[r2SCAN meta-GGA] Ta segregated at the Σ9 (221)[11̄0] symmetric tilt grain boundary in bcc Mo, most stable site, one solute atom per 0.89 nm²: shortest Ta-Mo distance from the solute = 2.75 Å, Bader partial charge of the Ta impurity atom = 0.76 e, site volume of the Ta solute from Voronoi tessellation = 19.2 Å3